Simulation summary

According to r2SCAN meta-GGA, interstitial H near the interface of pseudomorphic Ge on Si(001) (7.3 Å into Ge from interface 1, 2 Ge bonds at q = +1, 1 Ge bonds at q = -1) (remark: one site in one model; shallow levels aren't counted) has a stable charge q for EV ≤ EF ≤ EC of Ge of -1 e.

According to r2SCAN meta-GGA, interstitial O near the interface of GeO2 on Ge(001) (3.8 Å into the Ge from interface 1, bonded to 2 Ge at charge 0) (remark: one site in one model; shallow levels aren't counted) has a stable charge q for EV ≤ EF ≤ EC of Ge of 0.00 e.